With r2SCAN, we obtain for ZrSe<sub>2</sub> (space group R3m, No. 160) (using the MoSe<sub>2</sub> cell parameters) a density of states N(E) averaged over approximately E<sub>F</sub> ± 0.2 eV of 0.276 states/eV per atom and a Fermi velocity averaged over the Fermi surface of 2.669 10⁵ m/s.
With optB88-vdW, we obtain for Mg<sub>4</sub>Pd<sub>3</sub>In (space group P4/mmm, No. 123) (uniaxial [001] strain of +1.2%) a density of states N(E) averaged over approximately E<sub>F</sub> ± 0.2 eV of 0.317 states/eV per atom.